First-principles data

| crystal | space group | method | result |
|---|---|---|---|
| Hf3Fe2In3 | P-62m | DFT (r2SCAN) | d_NN(Hf–Fe) 2.73 Å; d_NN(Fe–In) 2.84 Å |
| IrGaAcO6 | P312, #149 | DFT (r2SCAN) | d_NN(Ir–O) 1.93 Å; d_NN(Ga–O) 1.98 Å; d_NN(Ac–O) 2.52 Å |
| Cr3SbP6O24 | P1, #1 | r²SCAN+U | d_NN(P–O) 1.51 Å; d_NN(Cr–O) 1.82 Å; d_NN(Sb–O) 1.95 Å |
| Y20Ge12C | P2/m, #10 | DFT (r2SCAN) | d_NN(Y–C) 2.46 Å; d_NN(Y–Ge) 2.92 Å |
| Ba4P | Fdd2 | r²SCAN+rVV10 | d_NN(Ba–P) 3.12 Å |
| Cu2(SeO3)2·H2O | P2_1/c, #14 | r²SCAN+U | d_NN(H–O) 0.98 Å; d_NN(Se–O) 1.69 Å; d_NN(Cu–O) 1.93 Å |
| NaAg2AsS4 | I-42m | DFT (r2SCAN) | d_NN(As–S) 2.19 Å; d_NN(Ag–S) 2.54 Å; d_NN(Na–S) 2.85 Å |
| LaYS2 | R-3m | DFT (r2SCAN) | d_NN(Y–S) 2.77 Å; d_NN(La–S) 2.94 Å |
| Ni17Co12 | I-43m, #217 | DFT (r2SCAN) | NN Co–Co separation 2.22 Å; d_NN(Co–Ni) 2.30 Å; NN Ni–Ni separation 2.47 Å |
| Ca5Ag4Au | P4/mmm | DFT (r2SCAN) | d_NN(Ca–Au) 3.13 Å; d_NN(Ca–Ag) 3.18 Å |
| Sn2Cu2La3 | Immm, #71 | DFT (r2SCAN) | NN Cu–Cu separation 2.40 Å; d_NN(Cu–Sn) 2.68 Å; d_NN(La–Cu) 3.18 Å |
| TmCaCsBr6 | P312, #149 | r²SCAN+rVV10 | d_NN(Tm–Br) 2.76 Å; d_NN(Ca–Br) 2.88 Å; d_NN(Cs–Br) 3.56 Å |
| Ga12Co6Ca | R-3m, #166 | DFT (r2SCAN) | d_NN(Co–Ga) 2.37 Å; d_NN(Ca–Ga) 3.20 Å |
| BaErAgTe3 | Cmcm | r²SCAN+rVV10 | d_NN(Ag–Te) 2.78 Å; d_NN(Er–Te) 3.07 Å; d_NN(Ba–Te) 3.46 Å |
| MoFeO4 | C2, #5 | r²SCAN+U | d_NN(Mo–O) 1.73 Å; d_NN(Fe–O) 2.02 Å |
| NpTlRb2Se4 | P2/m, #10 | r²SCAN+rVV10 | d_NN(Np–Se) 2.89 Å; d_NN(Tl–Se) 2.93 Å; d_NN(Rb–Se) 3.37 Å |